DFT results

Calculations on the (100) surface of PtSi (Pnma) (outer planes as cut: Si/Si/Pt/Pt at depths of 0.0/0.8/1.8/1.9 Å, axes: 5.7 × 3.6 × 6.0 Å) with rev-vdW-DF2 (remark: not checked against measurements) yield an E_surf (at mid-range chemical potentials) of 1.7 J/m^2, an E_surf (Si-poor limit) of 1.9 J/m^2 and an E_surf (Si-rich limit) of 1.6 J/m^2. Calculations on an O atom (bonded to 1 In and 2 Zn; to 1 In, 2 Ga and 1 Zn without the defect; 2.73 Å from the defect) at an O vacancy (charge 0; the missing O was bonded to 2 In and 2 Zn; nearest metals In at 1.8 Å, In at 2.2 Å, Zn at 2.5 Å and Zn at 2.6 Å) in amorphous InGaZnO4 with a low mass density of 5.24 g cm⁻³ with r2SCAN (remark: not checked against measurements; a learned potential made the glass; with the core hole its sign may differ) yield an O 1s binding energy shift in the initial-state approximation, relative to the O mean in the pristine film of -0.28 eV and an initial-state contribution to the O 1s binding energy shift, referenced to the same atom with no defect present of -0.25 eV. Calculations on diffusion of the Si vacancy along the metastable form of the coincidence interface of Si-terminated NiSi2(111) with N-terminated TiN(111) (lattices matched 7:12 by surface cells, in-plane rotation 10.9°, TiN lattice strained to fit by -2.8% and -2.8%) with r2SCAN (remark: this method missed its lab check; an idealized interface; the clean interface may be only metastable) yield an E_seg relative to the same defect in bulk NiSi2 (negative = bound) of -0.03 eV. With rev-vdW-DF2, we obtain for an ordered monolayer of the sulfonic acid C8H18O3S (R-SO3H → RSO3* + H*, R = octyl, H* on a surface anion) on pristine (111) face of Cu2O (4.84 molecules/nm², 3 per cell) (remark: this kind of calculation missed its lab check; a non-stoichiometric surface may be more stable; not every molecule is bonded to the surface; protons moved, so the layer isn't quite the equation's product; includes a rearrangement of the surface) a d_SAM (top uncoated-surface atom to top adsorbate atom, excl. H) of 12.3 Å. With B3LYP-D4/C-PCM with 12 explicit outer waters, we obtain for [Co(C2H3O2)(H2O)5]2+ (solvent: water) (octahedral, singlet, ligand bound by 1 carboxyl O; ligand, in any protonation state: acetate) a d_av(Co–O_carboxyl) of 1.899 Å, a mean Co–O(aqua) distance of 1.926 Å, a number of H-bonds donated to outer-shell waters of 9 and a number of solute–outer water hydrogen bonds with the solute as acceptor of 2. Calculations on an unsupported 1.19-nm-thick nanosheet with (101) faces, made of WSi2 (I4/mmm, No. 139) (atomic layers: 12, termination: Si on W (both faces), unrelaxed first interlayer spacing: 0.99 Å, temperature: 300 K, current direction: [010]) with PBEsol on rescaled r²SCAN geometries (remark: not checked against measurements) yield a G_ball/W (ΔE_F = -0.2 eV) of 9.17 G₀/nm, a G_ball/W (ΔE_F = -0.1 eV) of 8.41 G₀/nm, a G_ball/W (ΔE_F = +0.1 eV) of 6.85 G₀/nm and a G_ball/W (ΔE_F = +0.2 eV) of 5.47 G₀/nm. Calculations on the H–C complex (H_i–C_N) in beta-Si3N4 (charge -1, spin 1/2, on the N site with 3 Si at a mean 1.74 Å, about Cs symmetry, nucleus: Si with 4 N at 1.71 to 1.73 Å, 3.11 Å from the atom with the most spin, mean of 2 alike) with HSE06 (remark: this charge is never the stable one; the isotropic part lacks core polarization) yield a ²⁹Si HFC A_xx (principal value of smallest magnitude) of -85.8 MHz, a ²⁹Si A-tensor principal component of second-largest magnitude of -86.2 MHz and a ²⁹Si principal hyperfine coupling constant of largest magnitude of -97.9 MHz. Calculations on MoO2I2* dissociation to MoO2I* + I* on C/Mo(110) with 8.9 C atoms/nm² (cell cross-section 1.12 nm^2) with rev-vdW-DF2 (remark: this method missed its lab check on clean surfaces' barriers; the surface itself rearranges; the layer rearranges into a higher form than its reference, and a lower one may exist; it may split as it lands; the layer has a lower arrangement that the search missed; may include a further rebuilding of the surface) yield an E_TS − E_IS, with the adsorbed reactant as initial state of 0.25 eV. With r²SCAN + one-dimensional multiphonon theory with HSE06 coupling, we obtain for an O vacancy (VO) in ordered Hf0.5Zr0.5O2 (Pc, No. 7) (at an O site coordinated by 2 Hf and 2 Zr (mean distance 2.19 Å), magnetic moment 1 μB in charge state -1 and 0 μB in charge state -2) (remark: one charge would lose its carrier to a band; such values missed their lab check badly, and real capture can be far faster) a direct MPE electron capture cross section at 300 K (initial charge -1) of 4.4e-19 cm². Calculations on one He atom in borophosphosilicate glass (BPSG) with 3 B and 2 P atoms per 14 Si atoms (Si28B6P4O75 cell) (at one cell's bottleneck, in a ring of 5 Si, 1 B, 1 P and 7 O atoms, centred 2.23 Å from the nearest atom of the undisturbed glass, closest contact He to B 2.41 Å) with r²SCAN+rVV10 (remark: the glass is a bond-switching model) yield a jump length across the barrier of 6.3 Å, a maximum net displacement of a glass atom in the jump over the barrier of 0.1 Å, an E_m of that single hop from its higher-energy site (coarser settings) of 0.18 eV and a ΔE‡ for that one hop from the deeper to the shallower site (coarser settings) of 0.18 eV. With LAK on r²SCAN geometries, we obtain for an O atom (bonded to 1 In, 1 Ga and 2 Zn; 3.94 Å from the defect) at an O vacancy holding one H (charge -1; as H on metal; the missing O was bonded to 2 In, 1 Ga and 1 Zn; nearest metals Ga at 1.9 Å, Zn at 1.9 Å, In at 2.1 Å, In at 2.3 Å and In at 3.7 Å) in amorphous InGaZnO_x (In/Ga/Zn molar ratio 3/1/2) (remark: such values missed their lab check; a learned potential made the glass; metals trap two of the electrons, and in HSE06 such forms are almost never as stable as charge +1) a C_Q (e²qQ/h) of ¹⁷O of -2.84 MHz. Calculations on the reaction Si2H6* → 2 SiH3* on Si-terminated C54-TiSi2(111) precovered with 3.7 N(CH3)2 per nm² (cell cross-section 1.36 nm^2) with harmonic transition-state theory on RPBE//rev-vdW-DF2 (remark: an adsorbed state may be short-lived; it may split as it lands; the layer rearranges into a higher form than its reference, and a lower one may exist; the reactant is unbound in this method, so this means little) yield a log₁₀ of the forward rate constant k_f (s⁻¹) at 200 °C of -6.6, a log₁₀ of the forward rate constant k_f (s⁻¹) at 300 °C of -3.6 and a log₁₀ of the forward rate constant k_f (s⁻¹) at 400 °C of -1.5.